Calculated properties

When the (001) facet of ZrNi₄P₂ (P4₂/mnm) (film 7.1 angstroms in thickness) is calculated with r2SCAN, the mean distance to the nearest neighbour is 2.277 Å, the distance between the film's outermost nuclei is 5.457 Å and the shortest distance between two atoms is 2.180 Å. We ran rVV10 on a two-dimensional crystal of Ag₂RuBr₆ (R3̄) (number of layers: 1) and found that its mean distance to the nearest neighbour is 2.608 Å, its height between the outermost atoms is 2.953 Å and its lattice constant a is 6.948 Å. When the (110) surface of CuZnBi (F-43m) (10.9 Å film) is calculated with r2SCAN, the mean distance to the nearest neighbour is 2.589 Å, the distance between the film's outermost nuclei is 9.579 Å and the shortest distance between two atoms is 2.439 Å. We ran PBEsol on the (010) facet of SrInSn₄ (Immm) (film 14.0 angstroms in thickness) and found that its mean distance to the nearest neighbour is 3.066 Å, its distance between the film's outermost nuclei is 13.58 Å and its shortest distance between two atoms is 2.959 Å. When a (101) thin film of Nb₅Al₃ (≈11 Å thick, Nb → Zr substitution at the outermost Nb sites) is calculated with PBEsol, the mean distance to the nearest neighbour is 2.657 Å, the height between the outermost atoms is 10.32 Å and the distance from a replaced site to the nearest atom of the rest of the film is 2.783 Å. We ran r2SCAN on the (100) facet of Hf₄CN (I4₁md) (film 7.5 angstroms in thickness) and found that its mean distance to the nearest neighbour is 2.204 Å, its distance between the film's outermost nuclei is 6.577 Å and its shortest distance between two atoms is 2.155 Å. We ran r2SCAN on the (100) facet of Ti₂PdSi₂ (P4/mbm) (film 6.2 angstroms in thickness) and found that its mean distance to the nearest neighbour is 2.464 Å, its distance between the film's outermost nuclei is 5.080 Å and its shortest distance between two atoms is 2.377 Å. We ran r2SCAN on the (112̄0) facet of MoNi₂Si₃ (R3m) (film 7.5 angstroms in thickness) and found that its mean distance to the nearest neighbour is 2.298 Å, its distance between the film's outermost nuclei is 5.782 Å and its shortest distance between two atoms is 2.235 Å. We ran r2SCAN on the (112̄0) facet of SrCoSeO₆ (P312) (film 7.3 angstroms in thickness) and found that its mean distance to the nearest neighbour is 1.814 Å, its distance between the film's outermost nuclei is 6.912 Å and its shortest distance between two atoms is 1.637 Å. When the (110) facet of CaYPt₂ (P4/mmm) (film 7.3 angstroms in thickness) is calculated with r2SCAN, the mean distance to the nearest neighbour is 2.911 Å, the distance between the film's outermost nuclei is 5.043 Å and the shortest distance between two atoms is 2.808 Å. When the (110) surface of Au2AgZn (P4/mmm) (4.2 Å film) is calculated with r2SCAN, the mean distance to the nearest neighbour is 2.687 Å, the distance between the film's outermost nuclei is 2.630 Å and the shortest distance between two atoms is 2.637 Å. When a (110) film of TaNbSi (about 9 Å thick ({112} on the underlying tetragonal axes), with Hf for the outermost Ta) is calculated with PBEsol, the mean distance to the nearest neighbour is 2.591 Å, the height between the outermost atoms is 7.631 Å and the distance from a replaced site to the nearest atom of the rest of the film is 2.652 Å. We ran r2SCAN on the (10-10) surface of CaMgAu2 (R-3m) (9.4 Å film) and found that its mean distance to the nearest neighbour is 2.782 Å, its distance between the film's outermost nuclei is 7.882 Å and its shortest distance between two atoms is 2.618 Å. When a two-dimensional crystal of HfZrSe₂Te₂ (Pm) (4L) is calculated with r2SCAN+D3(BJ), the mean distance to the nearest neighbour is 2.740 Å, the height between the outermost atoms is 23.04 Å and the mean spacing of the layers is 6.511 Å. We ran r2SCAN on the (010) surface of Ru2PtCuAl2 (Cmmm) (12.6 Å film) and found that its mean distance to the nearest neighbour is 2.562 Å, its distance between the film's outermost nuclei is 10.62 Å and its shortest distance between two atoms is 2.541 Å. We ran HSE06 on the (001) surface of BiInO3 (Pnma) (8.4 Å film) and found that its mean distance to the nearest neighbour is 2.101 Å, its distance between the film's outermost nuclei is 7.268 Å and its shortest distance between two atoms is 2.045 Å. When the (112̄0) facet of Zr₂BTe (P6₃/mmc) (film 9.0 angstroms in thickness) is calculated with PBEsol, the mean distance to the nearest neighbour is 2.462 Å, the distance between the film's outermost nuclei is 7.963 Å and the shortest distance between two atoms is 2.299 Å. We ran r2SCAN on the (110) facet of Zr₆C₂N (P4₂/mnm) (film 7.7 angstroms in thickness) and found that its mean distance to the nearest neighbour is 2.250 Å, its distance between the film's outermost nuclei is 6.742 Å and its shortest distance between two atoms is 2.188 Å. When the (110) surface of Ti2RuNiSb2 (I-42d) (8.5 Å film) is calculated with r2SCAN, the mean distance to the nearest neighbour is 2.459 Å, the distance between the film's outermost nuclei is 6.895 Å and the shortest distance between two atoms is 2.331 Å. When the (110) surface of Li2O (P42/mnm) (12.1 Å film) is calculated with HSE06, the mean distance to the nearest neighbour is 1.854 Å, the distance between the film's outermost nuclei is 11.25 Å and the shortest distance between two atoms is 1.777 Å. We ran HSE06 on the (100) surface of Co2Ge3O8 (C2/m) (14.3 Å film) and found that its mean distance to the nearest neighbour is 1.880 Å, its distance between the film's outermost nuclei is 12.79 Å and its shortest distance between two atoms is 1.849 Å. We ran PBEsol on a (001) thin film of Ca₈Mg₂Rh (thickness ≈ 13 Å, indices referred to the ordered cell, Li substituted for the outermost Ca) and found that its mean distance to the nearest neighbour is 3.027 Å, its height between the outermost atoms is 11.14 Å and its distance from a replaced site to the nearest atom of the rest of the film is 2.530 Å. When the (010) facet of Mg₂Ir₂Al (Immm) (film 8.3 angstroms in thickness) is calculated with r2SCAN, the mean distance to the nearest neighbour is 2.512 Å, the distance between the film's outermost nuclei is 7.705 Å and the shortest distance between two atoms is 2.348 Å. When the (100) facet of Rb₄KF₅ (I4/mmm) (film 3.9 angstroms in thickness) is calculated with HSE06, the mean distance to the nearest neighbour is 2.584 Å, the distance between the film's outermost nuclei is 2.169 Å and the shortest distance between two atoms is 2.496 Å.